Computed values

## adsorbed SiH2I2 on fluorinated bixbyite-phase In2O3(111) with a bridging F density of 3.4 nm⁻², coverage 0.56 per nm², intact
r2SCAN+rVV10 results
remark: partly dissociated, with a bond stretched by over 18%; at best metastable, as a reacted form is lower in r2SCAN+rVV10; a bond of the surface opens
shortest bond from adsorbate I to surface In: 2.86 Å
shortest bond from adsorbate Si to surface F: 1.61 Å
largest change in I-Si bond length on adsorption: 0.474 Å
largest change in Si-H bond length on adsorption: -0.012 Å